Calculated properties

| Compound | Space group | Theory | Result |
|---|---|---|---|
| KCaAl2F9 | C222_1 | r²SCAN | formation energy from the elements -3.86 eV per atom |
| Cs2BeMoO4 | F-43m | r²SCAN | calculated minimum direct band gap 1.18 eV |
| Ba4Zn3Fe2Si3O16 | P1 | r²SCAN | total magnetic moment per atom 0.00 μB/atom |
| ZrVTe4 | Pc | r2SCAN+rVV10 | average volume per atom 28.4 Å³/atom |
| Ge3SiTe5 | I4/mcm | r2SCAN+rVV10 | crystallographic density Dx 6.24 g cm⁻³; formation energy with respect to competing phases 229 meV/atom; cohesive energy Ec 3.12 eV per atom; D(EF) 0.20 per eV per atom |
| TiRu2 | P-1 | r²SCAN | average volume per atom 14.2 Å³/atom |
| LiMg6CrV6O14 | R-3 | r2SCAN+U | modulus of rigidity 113 GPa; Young modulus 278 GPa |
| MgAlON | P4/mmm | r²SCAN | average volume per atom 8.7 Å³/atom |
| La2SiO4 | P1 | r²SCAN | crystallographic density Dx 5.11 g cm⁻³; formation energy with respect to competing phases 88 meV/atom; cohesive energy Ec 6.72 eV per atom |
| NbBi4 | P4/mcc | r2SCAN+rVV10 | average volume per atom 29.9 Å³/atom |
| Sr2SnC3 | Pbam | r2SCAN+rVV10 | crystallographic density Dx 4.36 g cm⁻³; formation energy with respect to competing phases 85 meV/atom; cohesive energy Ec 5.38 eV per atom; D(EF) 0.29 per eV per atom |
| CdIn2SiAs4 | I-42m | r2SCAN+rVV10 | average volume per atom 25.9 Å³/atom |
| Sr2Gd2O5 | R3m | r²SCAN | total magnetic moment per atom 0.00 μB/atom |
| LiLa2In3 | P6/mmm | r²SCAN | total magnetic moment per atom 0.14 μB/atom |
| YTi2O5 | Cc | r2SCAN+U | bulk modulus B0 135 GPa |
| Ti2BC | P-3m1 | r²SCAN | crystallographic density Dx 4.60 g cm⁻³; formation energy with respect to competing phases 47 meV/atom; cohesive energy Ec 6.72 eV per atom; D(EF) 0.46 per eV per atom |